Calculated properties

Task: estimate the PBE0-D3(BJ)//ωB97X-D3(BJ) result for the gas-phase dissociative ionization e⁻ + Mo(NtBu)F → MoF⁺ + NtBu + 2 e⁻ (remark: not checked against measurements).
Answer: thermochemical threshold at 0 K 12.72 eV

Q: What does B2GP-PLYP-D3(BJ)//ωB97X-D3(BJ) give for the gas-phase electron-impact dissociative ionization ZrCl4(OH2) + e⁻ → H2O⁺ + ZrCl4 + 2e⁻ (remark: not checked against measurements)?
A: The thermochemical threshold at 0 K is 13.10 eV.

Task: estimate the B2GP-PLYP-D3(BJ)//ωB97X-D3(BJ) result for the gas-phase dissociative electron attachment e⁻ + GeMe3(O2CH) → GeMe2(O2CH) + CH3⁻ (remark: not checked against measurements).
Answer: thermochemical threshold at 0 K 3.50 eV

Task: estimate the ωB97M-V//ωB97X-D3(BJ) result for the gas-phase dissociative electron attachment e⁻ + SiHMeCl → SiMeCl + H⁻ (remark: not checked against measurements).
Answer: thermochemical threshold at 0 K 1.52 eV

Q: What does ωB97M-V//ωB97X-D3(BJ) give for the gas-phase dissociative electron attachment e⁻ + C6F14 → n-C4F9 + C2F5⁻ (parent molecule: perfluorohexane) (remark: not checked against measurements)?
A: The thermochemical threshold at 0 K is 1.78 eV.

Task: estimate the PBE0-D3(BJ)//ωB97X-D3(BJ) result for the gas-phase dissociative ionization e⁻ + SiI(OMe)2 → Si(OMe)2 + I⁺ + 2 e⁻ (remark: not checked against measurements).
Answer: thermochemical threshold at 0 K 11.90 eV

Task: estimate the CCSD(T)//ωB97X-D3(BJ) result for the gas-phase dissociative ionization e⁻ + MoCl2(NMe2) → MoCl2 + NMe2⁺ + 2 e⁻ (remark: not checked against measurements; a ground state's spin is unsure; the ion is taken intact, though it has a lower isomer).
Answer: thermochemical threshold at 0 K 12.46 eV

Task: estimate the B2GP-PLYP-D3(BJ)//ωB97X-D3(BJ) result for the gas-phase dissociative ionization e⁻ + RhCp(C2H4) → Rh(C2H4)⁺ + Cp + 2 e⁻ (remark: not checked against measurements).
Answer: thermochemical threshold at 0 K 10.69 eV

Task: estimate the PBE0-D3(BJ)//ωB97X-D3(BJ) result for the gas-phase dissociative electron attachment e⁻ + OsMe2 → OsMe + CH3⁻ (remark: not checked against measurements).
Answer: thermochemical threshold at 0 K 2.81 eV

Q: What does CCSD(T)//ωB97X-D3(BJ) give for the gas-phase dissociative electron attachment e⁻ + InEt2 → InEt⁻ + C2H5 (remark: not checked against measurements)?
A: The thermochemical threshold at 0 K is 0.68 eV.

Task: estimate the CCSD(T)//ωB97X-D3(BJ) result for gas-phase negative ion formation via e⁻ + AsO2I → AsOI + O⁻ (remark: not checked against measurements).
Answer: thermochemical threshold at 0 K 1.69 eV

Q: What does ωB97M-V//ωB97X-D3(BJ) give for the SeOCl2⁺ + O + 2e⁻ channel in electron ionization of gaseous SeO2Cl2 (remark: not checked against measurements)?
A: The thermochemical threshold at 0 K is 12.86 eV.